Relaxed structures from a DFT study of these cases:
- an O dangling bond (backed by one Si) with added F near the interface of SiO2 on Si(001) (model 3)
- an O dangling bond (backed by one Si) near the interface of SiO2 on Si(001) (model 3)

They can include metastable forms and reference structures, such as a clean host or a free molecule. Learned potentials proposed many of the starting structures, and made any amorphous part.

A periodic cell (FH5O69Si133), relaxed in r2SCAN:
208
Lattice="10.8886 0 0 0 10.8886 0 0.5359 0.1607 30.0152" pbc="T T T"
O 2.817 8.202 0.147
O 8.316 2.714 0.258
Si 4.406 4.109 0.615
Si 1.662 7.109 0.598
Si 3.94 9.322 0.617
Si 1.292 1.304 0.712
Si 9.149 9.108 0.742
Si 7.251 1.568 0.786
Si 7.457 7.387 0.768
Si 9.419 3.789 0.852
Si 2.824 5.414 1.836
Si 5.58 8.217 1.941
Si 2.837 0.046 1.961
Si 8.313 5.531 1.985
Si 0.096 8.212 1.968
Si 5.673 2.78 2.057
Si 8.307 10.849 2.101
Si 0.045 2.628 2.176
Si 4.229 1.393 3.329
Si 1.493 4.095 3.318
Si 4.223 6.767 3.257
Si 1.462 9.576 3.341
Si 6.976 4.171 3.407
Si 9.718 6.799 3.381
Si 6.845 9.571 3.41
Si 9.635 1.273 3.521
Si 2.855 8.159 4.631
Si 2.857 2.745 4.692
Si 0.167 5.439 4.737
Si 5.553 5.476 4.727
Si 8.282 8.174 4.695
Si 5.534 0.047 4.765
Si 8.293 2.743 4.76
Si 0.15 10.851 4.816
Si 1.505 1.381 6.093
Si 6.916 1.398 6.113
Si 4.207 4.1 6.08
Si 9.683 4.081 6.099
Si 1.522 6.822 6.066
Si 6.93 6.828 6.084
Si 4.176 9.522 6.061
Si 9.633 9.502 6.112
Si 8.298 5.446 7.429
Si 11.02 8.149 7.438
Si 5.559 8.19 7.438
Si 2.84 10.888 7.441
Si 0.139 2.72 7.466
Si 5.562 2.752 7.457
Si 2.861 5.462 7.45
Si 8.287 10.903 7.454
Si 4.199 1.376 8.786
Si 9.652 1.364 8.832
Si 1.504 4.085 8.809
Si 6.943 4.098 8.813
Si 4.22 6.823 8.824
Si 9.667 6.787 8.796
Si 1.472 9.528 8.802
Si 6.91 9.553 8.81
Si 8.285 8.154 10.12
Si 2.868 2.729 10.171
Si 8.287 2.734 10.193
Si 11.022 5.425 10.159
Si 5.593 5.457 10.176
Si 2.838 8.187 10.176
Si 5.544 10.933 10.157
Si 11.014 10.878 10.18
Si 1.513 1.355 11.521
Si 6.874 1.399 11.547
Si 4.242 4.089 11.539
Si 9.673 4.088 11.55
Si 1.497 6.773 11.517
Si 6.96 6.816 11.535
Si 9.62 9.495 11.494
Si 4.187 9.589 11.525
Si 10.955 8.086 12.831
Si 5.576 8.223 12.818
Si 8.209 10.842 12.811
Si 11.053 2.707 12.867
Si 2.903 5.451 12.893
Si 8.318 5.453 12.924
Si 5.56 2.774 12.988
Si 2.846 10.925 12.951
Si 9.591 1.309 14.075
Si 1.425 9.432 14.129
Si 1.558 4.055 14.23
Si 4.276 6.891 14.207
Si 6.965 4.157 14.348
Si 9.659 6.792 14.335
Si 6.884 9.525 14.26
Si 4.2 1.41 14.384
Si 10.879 10.746 15.39
Si 8.371 2.672 15.541
Si 2.811 8.175 15.523
Si 11.097 5.389 15.596
Si 8.261 8.194 15.648
Si 5.761 5.758 15.652
Si 5.578 10.902 15.682
Si 3.044 2.974 15.758
O 1.067 0.882 16.089
Si 10.106 3.643 16.788
Si 7.261 1.147 16.938
Si 4.213 4.63 16.867
Si 1.787 6.562 16.892
Si 3.998 9.631 16.894
Si 9.402 9.755 16.918
Si 0.821 2.004 17.231
O 2.335 2.605 17.253
Si 6.909 7.126 17.255
O 3.007 5.606 17.432
O 8.345 10.906 17.45
H 3.09 10.56 17.624
O 5.001 4.002 18.146
O 6.739 1.986 18.241
H 9.71 4.011 18.161
O 1.071 7.207 18.206
O 9.986 8.991 18.252
Si 5.373 8.526 18.381
O 11.198 1.201 18.543
Si 6.295 3.399 18.892
O 7.542 4.446 18.914
O 9.554 6.42 18.935
Si 10.609 7.662 18.956
Si 7.976 6.013 19.128
O 5.996 9.795 19.247
O 4.754 7.499 19.516
Si 10.91 1.179 20.125
O 5.815 3.124 20.395
O 9.323 1.121 20.488
O 11.027 8.078 20.462
O 0.657 2.544 20.702
O 7.726 6.316 20.72
Si 5.657 10.364 20.733
O 0.699 10.718 20.721
O 4.684 0.762 20.768
O 3.244 2.884 21.071
Si 4.552 7.634 21.124
Si 4.735 2.303 21.261
Si 10.94 9.393 21.401
O 7.043 10.838 21.393
Si 1.776 3.318 21.543
O 1.565 4.922 21.463
O 3.027 7.213 21.467
O 4.904 9.168 21.536
Si 8.6 0.212 21.636
O 9.365 9.676 21.674
O 5.514 6.65 21.958
Si 7.013 6.092 22.167
Si 2.347 6.044 22.353
O 6.997 4.532 22.624
O 5.249 2.481 22.783
O 0.816 9.137 22.792
O 8.766 0.961 23.048
O 3.503 5.219 23.111
F 1.612 1.542 23.216
O 1.516 2.988 23.169
O 7.701 6.95 23.358
O 1.371 6.675 23.462
Si 6.23 3.483 23.608
Si 0.672 8.04 23.97
O 10.021 7.712 24.225
Si 8.13 1.206 24.508
O 7.25 2.563 24.456
O 5.362 4.342 24.665
Si 3.955 5.128 24.654
Si 8.584 7.198 24.694
O 7.229 10.801 24.93
O 4.142 6.619 25.247
O 1.33 8.599 25.314
O 2.791 4.328 25.41
O 9.371 1.43 25.516
O 8.724 5.794 25.506
O 7.974 8.352 25.664
O 5.464 8.864 25.749
H 2.835 10.567 25.838
Si 6.923 9.558 25.934
O 0.787 2.704 26.157
Si 4.577 7.664 26.403
Si 2.155 9.416 26.441
Si 10.195 2.237 26.642
Si 2.068 3.574 26.621
O 9.37 3.598 26.986
Si 8.99 5.178 26.983
O 3.261 8.368 27.039
O 3.156 2.592 27.308
O 5.336 4.131 27.413
O 6.987 10.178 27.438
O 5.42 6.817 27.512
O 1.13 9.952 27.578
O 5.41 1.429 27.73
O 1.653 4.723 27.676
O 10.22 6.02 27.655
O 7.634 5.366 27.838
O 10.385 1.19 27.874
Si 4.599 2.802 27.996
Si 6.046 5.435 28.091
Si 6.18 0.218 28.492
Si 0.585 5.526 28.567
Si 11.045 10.767 28.579
O 9.929 9.748 29.181
O 1.374 6.742 29.285
O 5.115 10.174 29.286
H 7.709 7.302 29.351
O 7.221 0.916 29.504
O 4.434 3.098 29.585
O 10.872 4.492 29.642
H 2.344 2.407 29.731
O 5.771 5.354 29.696
O 0.966 0.342 29.897

A periodic cell (FH5O69Si133), relaxed in r2SCAN:
208
Lattice="10.8886 0 0 0 10.8886 0 0.5359 0.1607 30.0152" pbc="T T T"
O 2.818 8.199 0.148
O 8.316 2.711 0.256
Si 4.41 4.109 0.61
Si 1.664 7.105 0.599
Si 3.941 9.319 0.619
Si 1.294 1.295 0.707
Si 9.149 9.102 0.745
Si 7.252 1.563 0.784
Si 9.42 3.786 0.85
Si 7.457 7.383 0.77
Si 2.827 5.41 1.834
Si 5.581 8.215 1.942
Si 2.837 0.042 1.962
Si 8.315 5.527 1.984
Si 0.098 8.208 1.969
Si 5.674 2.777 2.053
Si 8.309 10.846 2.101
Si 0.046 2.622 2.171
Si 4.23 1.391 3.328
Si 1.494 4.091 3.314
Si 4.223 6.764 3.257
Si 1.462 9.574 3.342
Si 6.976 4.167 3.406
Si 9.718 6.796 3.381
Si 6.845 9.569 3.411
Si 9.637 1.271 3.52
Si 2.855 8.156 4.632
Si 2.857 2.743 4.691
Si 0.168 5.435 4.735
Si 5.554 5.474 4.727
Si 8.282 8.171 4.695
Si 5.535 0.046 4.765
Si 8.294 2.741 4.76
Si 0.15 10.85 4.817
Si 1.505 1.38 6.092
Si 6.917 1.396 6.112
Si 4.207 4.098 6.079
Si 9.683 4.079 6.098
Si 1.522 6.819 6.065
Si 6.93 6.826 6.084
Si 4.176 9.521 6.061
Si 9.633 9.5 6.113
Si 8.298 5.444 7.429
Si 11.02 8.147 7.438
Si 5.559 8.189 7.438
Si 2.84 10.887 7.441
Si 0.139 2.719 7.466
Si 5.562 2.752 7.457
Si 2.861 5.461 7.45
Si 8.286 10.902 7.454
Si 4.198 1.375 8.786
Si 9.651 1.364 8.832
Si 1.504 4.084 8.809
Si 6.943 4.098 8.813
Si 4.219 6.823 8.824
Si 9.666 6.787 8.796
Si 1.471 9.527 8.802
Si 6.909 9.553 8.81
Si 8.284 8.154 10.12
Si 2.868 2.729 10.171
Si 8.286 2.734 10.194
Si 11.022 5.425 10.159
Si 5.593 5.458 10.177
Si 2.838 8.187 10.176
Si 5.543 10.933 10.157
Si 11.014 10.878 10.18
Si 1.511 1.357 11.521
Si 6.872 1.399 11.547
Si 4.241 4.09 11.539
Si 9.672 4.09 11.55
Si 1.497 6.774 11.518
Si 6.958 6.817 11.536
Si 9.618 9.496 11.494
Si 4.186 9.59 11.526
Si 10.954 8.087 12.83
Si 5.575 8.225 12.819
Si 8.207 10.843 12.811
Si 11.051 2.709 12.868
Si 2.902 5.452 12.894
Si 8.317 5.455 12.924
Si 5.558 2.775 12.988
Si 2.845 10.927 12.952
Si 9.587 1.313 14.074
Si 1.424 9.434 14.128
Si 1.556 4.057 14.233
Si 4.275 6.893 14.207
Si 6.963 4.16 14.347
Si 9.658 6.794 14.335
Si 6.881 9.527 14.261
Si 4.197 1.413 14.386
Si 10.877 10.75 15.386
Si 8.368 2.676 15.541
Si 2.808 8.177 15.523
Si 11.095 5.393 15.598
Si 8.26 8.198 15.648
Si 5.76 5.76 15.653
Si 5.576 10.906 15.684
Si 3.041 2.976 15.763
O 1.065 0.889 16.083
Si 10.103 3.647 16.79
Si 7.257 1.154 16.94
Si 4.21 4.634 16.868
Si 1.784 6.567 16.895
Si 3.998 9.63 16.894
Si 9.399 9.763 16.915
Si 0.815 2.004 17.231
O 2.33 2.604 17.258
Si 6.913 7.126 17.256
O 3.006 5.612 17.433
O 8.342 10.913 17.449
H 3.09 10.558 17.627
O 5.001 4.01 18.148
O 6.737 1.993 18.244
H 9.706 4.017 18.162
O 1.069 7.215 18.207
O 9.984 9.001 18.249
Si 5.375 8.525 18.379
O 11.189 1.187 18.535
Si 6.293 3.407 18.895
O 7.541 4.452 18.922
O 9.556 6.437 18.954
Si 10.612 7.679 18.96
Si 7.979 6.019 19.137
O 5.998 9.797 19.241
O 4.762 7.499 19.518
Si 10.9 1.211 20.119
O 5.805 3.132 20.397
O 9.316 1.15 20.491
O 11.044 8.119 20.456
O 0.641 2.602 20.643
O 7.721 6.317 20.727
Si 5.661 10.367 20.725
O 4.683 0.763 20.76
O 0.701 10.772 20.756
O 3.243 2.872 21.12
Si 4.555 7.638 21.125
Si 4.743 2.297 21.269
O 1.58 4.944 21.398
Si 10.946 9.425 21.407
O 7.043 10.851 21.382
Si 1.764 3.339 21.514
O 3.028 7.233 21.466
O 4.916 9.171 21.535
Si 8.597 0.232 21.636
O 9.368 9.699 21.669
O 5.509 6.647 21.962
Si 7.007 6.091 22.173
Si 2.336 6.05 22.326
O 6.993 4.531 22.633
O 5.27 2.461 22.787
O 0.814 9.154 22.798
O 8.752 0.974 23.052
O 1.609 2.809 23.101
O 3.483 5.222 23.099
F 11.145 3.239 23.403
O 1.345 6.673 23.427
O 7.694 6.95 23.363
Si 6.229 3.48 23.617
Si 0.667 8.038 23.959
O 10.013 7.724 24.219
Si 8.124 1.209 24.516
O 7.248 2.571 24.479
Si 3.931 5.125 24.642
O 5.337 4.335 24.656
Si 8.582 7.199 24.694
O 7.223 10.802 24.933
O 4.125 6.612 25.246
O 1.337 8.573 25.309
O 2.764 4.32 25.391
O 9.368 1.421 25.523
O 8.73 5.794 25.503
O 7.972 8.35 25.667
O 5.46 8.857 25.74
H 2.824 10.556 25.83
Si 6.917 9.554 25.933
O 0.793 2.682 26.18
Si 4.573 7.657 26.397
Si 2.149 9.403 26.435
Si 10.193 2.229 26.649
Si 2.07 3.568 26.62
O 9.373 3.595 26.984
Si 8.997 5.177 26.98
O 3.262 8.365 27.04
O 3.172 2.594 27.295
O 5.354 4.127 27.408
O 6.981 10.168 27.439
O 5.421 6.811 27.502
O 10.23 6.016 27.649
O 1.118 9.943 27.565
O 5.418 1.426 27.729
O 1.663 4.717 27.678
O 7.643 5.371 27.836
O 10.372 1.181 27.882
Si 4.61 2.801 27.99
Si 6.053 5.434 28.086
Si 6.181 0.212 28.493
Si 0.591 5.521 28.565
Si 11.042 10.758 28.577
O 9.93 9.737 29.184
O 1.378 6.738 29.286
O 5.113 10.174 29.289
H 7.709 7.302 29.353
O 7.225 0.908 29.504
O 4.438 3.1 29.578
O 10.873 4.488 29.638
H 2.351 2.397 29.726
O 5.775 5.354 29.691
O 0.974 0.331 29.889

A periodic cell (FH5O69Si133, charge -1, net moment 1 μB), relaxed in r2SCAN:
208
Lattice="10.8886 0 0 0 10.8886 0 0.5359 0.1607 30.0152" pbc="T T T"
O 2.822 8.19 0.152
O 8.32 2.708 0.256
Si 4.414 4.1 0.611
Si 1.665 7.095 0.589
Si 3.944 9.313 0.613
Si 1.296 1.292 0.703
Si 9.157 9.107 0.73
Si 7.255 1.563 0.78
Si 9.431 3.781 0.84
Si 7.463 7.382 0.76
Si 2.828 5.403 1.833
Si 5.585 8.208 1.938
Si 2.84 0.037 1.958
Si 8.322 5.524 1.974
Si 0.101 8.204 1.96
Si 5.68 2.775 2.057
Si 8.311 10.842 2.096
Si 0.046 2.614 2.172
Si 4.232 1.386 3.326
Si 1.494 4.085 3.313
Si 4.225 6.758 3.254
Si 1.464 9.569 3.337
Si 6.983 4.167 3.404
Si 9.72 6.794 3.375
Si 6.848 9.564 3.406
Si 9.636 1.266 3.521
Si 2.857 8.152 4.63
Si 2.858 2.738 4.691
Si 0.168 5.432 4.733
Si 5.557 5.47 4.725
Si 8.284 8.167 4.692
Si 5.536 0.04 4.763
Si 8.295 2.738 4.761
Si 0.151 10.844 4.815
Si 1.505 1.375 6.093
Si 6.916 1.393 6.113
Si 4.208 4.094 6.079
Si 9.684 4.077 6.1
Si 1.522 6.815 6.064
Si 6.931 6.824 6.084
Si 4.176 9.517 6.061
Si 9.633 9.496 6.113
Si 8.297 5.441 7.431
Si 11.019 8.143 7.439
Si 5.558 8.185 7.44
Si 2.839 10.883 7.442
Si 0.139 2.715 7.468
Si 5.56 2.747 7.459
Si 2.86 5.457 7.451
Si 8.286 10.898 7.455
Si 4.196 1.372 8.789
Si 9.649 1.361 8.834
Si 1.502 4.082 8.813
Si 6.941 4.095 8.816
Si 4.217 6.82 8.827
Si 9.665 6.783 8.799
Si 1.469 9.524 8.804
Si 6.907 9.55 8.813
Si 8.282 8.151 10.125
Si 2.866 2.725 10.176
Si 8.284 2.731 10.197
Si 11.019 5.422 10.165
Si 5.59 5.454 10.181
Si 2.835 8.183 10.18
Si 5.54 10.93 10.162
Si 11.011 10.874 10.184
Si 1.507 1.354 11.527
Si 4.238 4.087 11.545
Si 1.493 6.772 11.525
Si 6.955 6.813 11.541
Si 9.615 9.494 11.5
Si 4.182 9.585 11.531
Si 6.869 1.399 11.553
Si 9.668 4.086 11.557
Si 10.949 8.086 12.839
Si 5.571 8.219 12.826
Si 8.203 10.841 12.816
Si 11.046 2.704 12.875
Si 2.896 5.448 12.9
Si 8.312 5.451 12.933
Si 5.556 2.774 12.998
Si 2.84 10.923 12.958
Si 9.581 1.308 14.083
Si 1.417 9.435 14.139
Si 1.55 4.054 14.241
Si 4.271 6.885 14.214
Si 9.653 6.792 14.344
Si 6.878 9.524 14.267
Si 4.193 1.41 14.391
Si 6.96 4.159 14.363
Si 10.872 10.752 15.405
Si 2.803 8.171 15.525
Si 8.368 2.672 15.553
Si 11.087 5.386 15.607
Si 5.753 5.761 15.67
Si 8.253 8.195 15.654
Si 5.569 10.901 15.689
Si 3.034 2.971 15.772
O 1.053 0.903 16.084
Si 10.103 3.64 16.806
Si 4.206 4.625 16.887
Si 1.777 6.564 16.903
Si 3.985 9.627 16.897
Si 9.395 9.756 16.931
Si 7.248 1.15 16.951
Si 0.813 1.998 17.265
O 2.33 2.598 17.257
Si 6.899 7.14 17.269
O 3.001 5.611 17.426
O 8.327 10.9 17.445
H 3.064 10.567 17.593
O 6.728 1.992 18.242
O 4.995 3.994 18.153
H 9.684 4.02 18.164
O 1.061 7.225 18.2
O 9.967 8.978 18.25
Si 5.357 8.544 18.405
O 11.163 1.179 18.539
Si 6.279 3.395 18.925
O 7.525 4.45 18.907
O 9.546 6.408 18.898
Si 10.596 7.652 18.966
Si 7.974 6.008 19.131
O 5.937 9.839 19.246
O 4.768 7.495 19.521
Si 10.913 1.192 20.152
O 5.821 3.119 20.421
O 9.306 1.095 20.48
O 10.984 8.058 20.471
O 0.655 2.546 20.684
O 7.738 6.33 20.713
O 0.67 10.68 20.679
O 4.663 0.804 20.804
Si 5.608 10.394 20.753
Si 4.525 7.628 21.136
O 3.272 3.044 21.158
Si 4.689 2.355 21.311
O 1.598 4.85 21.379
O 3.022 7.162 21.447
Si 10.926 9.385 21.406
O 7.025 10.801 21.392
O 4.846 9.18 21.521
Si 8.582 0.201 21.631
O 9.353 9.668 21.707
Si 1.725 3.109 21.823
O 5.545 6.698 21.968
Si 7.031 6.117 22.169
Si 2.328 5.937 22.296
F 1.95 1.645 22.604
O 7.025 4.56 22.625
O 5.31 2.482 22.813
O 0.815 9.115 22.783
O 8.73 0.967 23.039
O 3.553 5.232 23.099
O 1.046 3.684 23.221
O 1.411 6.648 23.436
O 7.741 6.974 23.35
Si 6.265 3.51 23.617
Si 0.722 7.998 23.944
O 10.072 7.687 24.268
Si 8.129 1.225 24.503
O 7.289 2.606 24.49
Si 3.979 5.134 24.63
O 5.414 4.389 24.674
Si 8.617 7.208 24.689
O 7.215 10.831 24.947
O 4.134 6.617 25.27
O 1.39 8.574 25.29
O 2.868 4.287 25.417
O 9.38 1.408 25.514
O 8.704 5.807 25.521
O 8.005 8.377 25.65
O 5.485 8.855 25.752
H 2.848 10.577 25.846
Si 6.937 9.565 25.923
O 0.81 2.678 26.144
Si 4.589 7.66 26.404
Si 2.176 9.408 26.42
Si 10.214 2.229 26.615
Si 2.084 3.561 26.591
O 9.396 3.594 26.974
Si 8.99 5.168 26.975
O 3.29 8.385 27.058
O 3.14 2.582 27.343
O 5.332 4.12 27.425
O 6.996 10.167 27.443
O 5.436 6.813 27.52
O 1.643 4.721 27.635
O 1.13 9.931 27.557
O 5.408 1.419 27.733
O 10.206 6.015 27.675
O 10.399 1.189 27.866
O 7.639 5.33 27.852
Si 4.593 2.791 27.998
Si 6.05 5.424 28.086
Si 6.185 0.209 28.485
Si 0.59 5.51 28.547
Si 11.06 10.762 28.553
O 9.94 9.751 29.177
O 1.384 6.721 29.281
H 7.71 7.295 29.345
O 5.122 10.169 29.292
O 7.22 0.909 29.506
O 4.448 3.079 29.597
O 10.9 4.473 29.64
H 2.354 2.413 29.744
O 5.773 5.348 29.698
O 0.989 0.33 29.876

A periodic cell (FH5O69Si133, net moment 2 μB), relaxed in r2SCAN:
208
Lattice="10.8886 0 0 0 10.8886 0 0.5359 0.1607 30.0152" pbc="T T T"
O 2.823 8.191 0.155
O 8.327 2.705 0.26
Si 4.416 4.098 0.591
Si 1.665 7.094 0.572
Si 3.949 9.313 0.6
Si 1.295 1.287 0.683
Si 7.461 7.376 0.745
Si 9.153 9.103 0.711
Si 7.257 1.559 0.765
Si 9.438 3.781 0.83
Si 2.832 5.402 1.83
Si 5.589 8.204 1.933
Si 2.841 0.038 1.951
Si 8.32 5.523 1.972
Si 0.098 8.205 1.955
Si 5.679 2.772 2.051
Si 8.314 10.837 2.094
Si 0.058 2.612 2.165
Si 4.226 6.758 3.243
Si 4.234 1.383 3.317
Si 1.498 4.085 3.306
Si 1.466 9.568 3.323
Si 6.982 4.163 3.393
Si 9.722 6.793 3.368
Si 6.851 9.56 3.399
Si 9.639 1.268 3.506
Si 2.858 8.151 4.631
Si 2.861 2.735 4.691
Si 0.171 5.43 4.731
Si 5.558 5.471 4.725
Si 8.287 8.165 4.695
Si 5.539 0.038 4.761
Si 8.296 2.737 4.761
Si 0.153 10.841 4.811
Si 1.506 1.372 6.085
Si 6.918 1.389 6.107
Si 4.211 4.093 6.072
Si 9.687 4.076 6.094
Si 1.524 6.813 6.059
Si 6.932 6.822 6.081
Si 4.18 9.516 6.056
Si 9.637 9.495 6.108
Si 8.301 5.439 7.435
Si 0.136 8.14 7.444
Si 5.559 8.184 7.444
Si 2.842 10.88 7.445
Si 0.141 2.713 7.471
Si 5.564 2.745 7.462
Si 2.863 5.455 7.454
Si 8.288 10.896 7.46
Si 4.197 1.371 8.787
Si 9.651 1.36 8.833
Si 1.505 4.08 8.81
Si 6.943 4.094 8.815
Si 4.219 6.818 8.826
Si 9.666 6.783 8.798
Si 1.473 9.523 8.804
Si 6.909 9.548 8.813
Si 8.284 8.149 10.132
Si 2.868 2.724 10.183
Si 8.286 2.73 10.205
Si 11.022 5.42 10.171
Si 5.593 5.453 10.188
Si 2.838 8.181 10.188
Si 5.542 10.928 10.169
Si 11.013 10.873 10.19
Si 1.508 1.353 11.528
Si 4.239 4.087 11.548
Si 1.494 6.771 11.528
Si 6.957 6.813 11.545
Si 9.616 9.494 11.502
Si 4.183 9.585 11.534
Si 6.868 1.401 11.555
Si 9.669 4.086 11.559
Si 10.95 8.085 12.848
Si 5.572 8.218 12.837
Si 8.203 10.841 12.824
Si 11.048 2.702 12.887
Si 2.897 5.446 12.909
Si 8.314 5.45 12.944
Si 5.557 2.775 13.008
Si 2.841 10.923 12.966
Si 9.577 1.311 14.088
Si 1.417 9.436 14.143
Si 1.549 4.055 14.248
Si 4.269 6.885 14.22
Si 6.878 9.526 14.274
Si 4.191 1.411 14.396
Si 6.96 4.161 14.37
Si 9.654 6.792 14.351
Si 10.872 10.753 15.414
Si 2.802 8.172 15.534
Si 8.37 2.673 15.566
Si 11.087 5.385 15.62
Si 5.753 5.765 15.68
Si 8.254 8.198 15.664
Si 5.568 10.902 15.697
Si 3.036 2.973 15.784
O 1.051 0.916 16.074
Si 10.103 3.642 16.82
Si 4.206 4.628 16.899
Si 1.776 6.567 16.916
Si 3.984 9.63 16.901
Si 9.396 9.758 16.945
Si 7.245 1.151 16.963
Si 0.813 1.995 17.273
O 2.33 2.596 17.263
Si 6.9 7.141 17.275
O 3.001 5.613 17.431
O 8.325 10.9 17.448
H 3.059 10.571 17.592
O 6.725 1.995 18.248
O 4.997 3.996 18.16
H 9.686 4.021 18.178
O 1.06 7.231 18.207
O 9.968 8.979 18.258
Si 5.356 8.547 18.414
O 11.159 1.163 18.534
Si 6.28 3.397 18.937
O 7.526 4.451 18.903
O 9.546 6.409 18.896
Si 10.595 7.653 18.979
Si 7.976 6.006 19.139
O 5.932 9.847 19.244
O 4.766 7.495 19.519
Si 10.914 1.188 20.152
O 5.824 3.122 20.43
O 9.307 1.092 20.477
O 10.981 8.057 20.482
O 0.659 2.548 20.665
O 7.736 6.33 20.715
O 0.672 10.678 20.679
O 4.664 0.808 20.806
Si 5.606 10.397 20.757
Si 4.52 7.629 21.138
O 3.273 3.048 21.154
Si 4.687 2.358 21.318
O 1.594 4.851 21.37
O 3.017 7.163 21.443
Si 10.928 9.387 21.416
O 7.027 10.798 21.39
O 4.844 9.18 21.518
Si 8.582 0.203 21.633
O 9.357 9.673 21.718
Si 1.722 3.11 21.813
O 5.542 6.698 21.966
Si 7.027 6.117 22.172
Si 2.324 5.935 22.29
F 1.942 1.643 22.588
O 7.023 4.561 22.627
O 5.305 2.484 22.819
O 0.821 9.117 22.791
O 8.725 0.979 23.036
O 3.552 5.233 23.091
O 1.046 3.681 23.214
O 7.738 6.978 23.348
O 1.411 6.644 23.435
Si 6.262 3.513 23.62
Si 0.723 7.993 23.945
O 10.073 7.683 24.267
Si 8.125 1.23 24.5
O 7.285 2.61 24.498
Si 3.976 5.139 24.622
O 5.412 4.397 24.676
Si 8.617 7.208 24.684
O 7.213 10.832 24.941
O 4.126 6.621 25.266
O 1.388 8.563 25.297
O 2.865 4.291 25.411
O 9.373 1.406 25.516
O 8.7 5.805 25.517
O 8.006 8.376 25.649
O 5.485 8.857 25.746
H 2.842 10.577 25.836
Si 6.938 9.563 25.912
O 0.808 2.675 26.135
Si 4.588 7.663 26.396
Si 2.178 9.406 26.414
Si 10.213 2.229 26.608
Si 2.082 3.559 26.578
O 9.4 3.595 26.979
Si 8.989 5.168 26.968
O 3.295 8.391 27.06
O 3.138 2.579 27.335
O 5.332 4.119 27.421
O 6.999 10.163 27.437
O 5.436 6.815 27.514
O 1.642 4.714 27.632
O 1.138 9.931 27.561
O 5.409 1.42 27.729
O 10.202 6.017 27.674
O 10.402 1.195 27.867
O 7.641 5.329 27.853
Si 4.59 2.79 27.985
Si 6.051 5.426 28.072
Si 6.188 0.208 28.469
Si 0.59 5.511 28.532
Si 11.059 10.762 28.542
O 9.935 9.749 29.165
O 1.387 6.723 29.269
H 7.705 7.285 29.333
O 5.128 10.171 29.289
O 7.223 0.906 29.499
O 4.443 3.075 29.59
O 10.906 4.485 29.643
H 2.35 2.4 29.715
O 5.772 5.35 29.69
O 0.973 0.32 29.884
